Within r²SCAN, tetragonal BaCa₂Ag in No. 123 is found to have an average partial charge on barium by Bader partitioning of 0.41 e, an average partial charge on calcium by Bader partitioning of 0.73 e and an average partial charge on silver by Bader partitioning of -1.88 e.

orthorhombic CaNi₆Ga₆ in No. 71 was studied in r²SCAN, where its average partial charge on calcium by Bader partitioning equals 1.31 e, its average partial charge on nickel by Bader partitioning equals -0.36 e and its average partial charge on gallium by Bader partitioning equals 0.15 e.

orthorhombic YScMg in No. 63 was studied in r²SCAN, where its average partial charge on yttrium by Bader partitioning equals 0.59 e, its average partial charge on scandium by Bader partitioning equals 0.23 e and its average partial charge on magnesium by Bader partitioning equals -0.82 e.

cubic BaAl₂ in No. 227 was studied in r²SCAN, where its average partial charge on barium by Bader partitioning equals 0.99 e and its average partial charge on aluminum by Bader partitioning equals -0.49 e.

rhombohedral ZnCrTi(PO₄)₃ in No. 161 was studied in r2SCAN+U, where its average partial charge on zinc by Bader partitioning equals 1.48 e, its average partial charge on chromium by Bader partitioning equals 2.02 e, its average partial charge on titanium by Bader partitioning equals 2.48 e, its average partial charge on phosphorus by Bader partitioning equals 3.91 e and its average partial charge on oxygen by Bader partitioning equals -1.47 e.

Within r2SCAN+U+rVV10, tetragonal CuRuO₄ in No. 88 is found to have an average partial charge on copper by Bader partitioning of 1.04 e, an average partial charge on ruthenium by Bader partitioning of 2.21 e and an average partial charge on oxygen by Bader partitioning of -0.81 e.

V2Ru5GaB2 in P4/mbm was studied in r²SCAN, where its average partial charge on vanadium by Bader partitioning equals 1.24 e, its average partial charge on ruthenium by Bader partitioning equals -0.50 e, its average partial charge on gallium by Bader partitioning equals 0.39 e and its average partial charge on boron by Bader partitioning equals -0.18 e.

Within r²SCAN, tetragonal NiAl₈ in No. 139 is found to have an average partial charge on nickel by Bader partitioning of -1.30 e and an average partial charge on aluminum by Bader partitioning of 0.16 e.

hexagonal TiNi₃ in No. 194 was studied in r²SCAN, where its average partial charge on titanium by Bader partitioning equals 1.47 e and its average partial charge on nickel by Bader partitioning equals -0.49 e.

rhombohedral Mg₂Pd₄GaSn in No. 166 was studied in r²SCAN, where its average partial charge on magnesium by Bader partitioning equals 1.61 e, its average partial charge on palladium by Bader partitioning equals -0.97 e, its average partial charge on gallium by Bader partitioning equals 0.38 e and its average partial charge on tin by Bader partitioning equals 0.25 e.

Within r²SCAN, hexagonal Ta₂V₃Cu in No. 194 is found to have an average partial charge on tantalum by Bader partitioning of 0.40 e, an average partial charge on vanadium by Bader partitioning of 0.12 e and an average partial charge on copper by Bader partitioning of -1.15 e.

Ca2Ir2GaAl in Ibam was studied in r²SCAN, where its average partial charge on calcium by Bader partitioning equals 1.36 e, its average partial charge on iridium by Bader partitioning equals -2.55 e, its average partial charge on gallium by Bader partitioning equals 0.45 e and its average partial charge on aluminum by Bader partitioning equals 1.93 e.